{"compound": "K2MnO4", "space_group": "C2/m", "experiment": "K2MnO4 (orthorhombic, Pnma): formation enthalpy = -1180 kJ/mol", "method": "r2SCAN+U+rVV10", "formation energy [eV atom⁻¹]": -1.66}
{"compound": "TmPt4Hg", "space_group": "F-43m", "method": "DFT (r2SCAN)", "formation energy [eV atom⁻¹]": -0.81}
{"compound": "Co2PdF6", "space_group": "P4_2/mnm", "method": "r2SCAN+U", "formation energy [eV atom⁻¹]": -2.04}
{"compound": "RbBrCl", "space_group": "I4/mmm", "method": "r2SCAN+rVV10", "formation energy [eV atom⁻¹]": -1.53}
{"compound": "MgS", "space_group": "P4_2/mnm", "experiment": "MgS (Fm-3m): formation enthalpy = -82.2 kcal/mol, or -1.78 eV/atom (marked doubtful in source)", "method": "DFT (r2SCAN)", "formation energy [eV atom⁻¹]": -1.63}
{"compound": "CrRh2Te4", "space_group": "C2/m", "method": "DFT (PBE)", "formation energy [eV atom⁻¹]": -0.30}
{"compound": "NaMgMn(PO4)2", "space_group": "Cm", "method": "r2SCAN+U", "formation energy [eV atom⁻¹]": -2.55}
{"compound": "BaCuCrTe3", "space_group": "Cmcm", "method": "DFT (r2SCAN)", "formation energy [eV atom⁻¹]": -0.87}
{"compound": "TaNi3Al2", "space_group": "P-3m1", "method": "DFT (r2SCAN)", "formation energy [eV atom⁻¹]": -0.51}
{"compound": "Rb2HgSnO4", "space_group": "P4/mmm", "method": "r2SCANh", "formation energy [eV atom⁻¹]": -1.31}
{"compound": "TlAlTe2", "space_group": "I-42d", "method": "r2SCAN+rVV10", "formation energy [eV atom⁻¹]": -0.47}
{"compound": "Rb2CoO3", "space_group": "Cmcm", "method": "r2SCAN+rVV10", "formation energy [eV atom⁻¹]": -1.48}